Computed values

DFT-PBE gives NiPd [#166] an enthalpy of formation of 0.06 eV atom⁻¹. RPBE+D3 gives HgBrI [P-4m2] (remark: doubtful: it includes the strain energy of another functional's geometry) an enthalpy of formation of -0.42 eV atom⁻¹. DFT-PBEsol predicts that CoGe [#62] has an enthalpy of formation of -0.25 eV atom⁻¹. PBE+U predicts that RbCo2F5 [#74] has an enthalpy of formation of -2.48 eV atom⁻¹. DFT-PBEsol gives Sn2ZrTiO6 [#99] an enthalpy of formation of -2.46 eV atom⁻¹. SCAN gives LaSb2FeO6 [#146] (remark: doubtful: it includes the strain energy of another functional's geometry) an enthalpy of formation of -1.95 eV atom⁻¹. DFT-PBEsol predicts that MgCd2S3 [#31] has an enthalpy of formation of -0.88 eV atom⁻¹. PET-OMAD-S (machine-learned potential) gives Ge3SnTe4 [#123] an enthalpy of formation of -0.13 eV atom⁻¹. MACE-MPA-0+D3(BJ) (machine-learned potential) gives InGaAl2O6 [R3] an enthalpy of formation of -2.56 eV atom⁻¹. rSCAN gives PbY2ZrO6 [R32] (remark: doubtful: it includes the strain energy of another functional's geometry) an enthalpy of formation of -3.09 eV atom⁻¹. PBE+D3 gives Ag2Hg2Cl3Br [#25] (remark: doubtful: it includes the strain energy of another functional's geometry) an enthalpy of formation of -0.43 eV atom⁻¹. DFT-PBE predicts that AgBiO2 [#194] (remark: doubtful: it includes the strain energy of another functional's geometry) has an enthalpy of formation of -0.70 eV atom⁻¹. DFT-r2SCAN gives Ba2SrPb3O9 [#6] (remark: doubtful) an enthalpy of formation of -1.87 eV atom⁻¹. vdW-DF-cx predicts that MoSiC2 [#115] has an enthalpy of formation of 0.41 eV atom⁻¹. DFT (LDA) gives Co2Cu [#139] (remark: doubtful: it includes the strain energy of another functional's geometry) an enthalpy of formation of 0.85 eV atom⁻¹. DFT-PBEsol predicts that MoFeCuMg [#99] has an enthalpy of formation of 0.31 eV atom⁻¹. r2SCAN+D3(BJ) gives Au2CuClBr2 [#156] (remark: doubtful: it includes the strain energy of another functional's geometry) an enthalpy of formation of -0.07 eV atom⁻¹. DFT (LDA) gives Zn3S2Se [#156] an enthalpy of formation of -0.77 eV atom⁻¹. DFT-r2SCAN predicts that InGaAlSb3 [#186] has an enthalpy of formation of -0.21 eV atom⁻¹. PET-OMAD-S (machine-learned potential) gives K5LiS6 [#38] an enthalpy of formation of -0.91 eV atom⁻¹. PBE+U gives LiCrCO4 [Pnma] an enthalpy of formation of -2.18 eV atom⁻¹. PBE+U predicts that V4O3F9 [#5] has an enthalpy of formation of -2.96 eV atom⁻¹. RPBE gives BaSrTa2O6 [#123] (remark: doubtful: it includes the strain energy of another functional's geometry) an enthalpy of formation of -2.82 eV atom⁻¹. SevenNet-l3i5 (machine-learned potential) predicts that BaHgS2 [R-3m] has an enthalpy of formation of -1.13 eV atom⁻¹.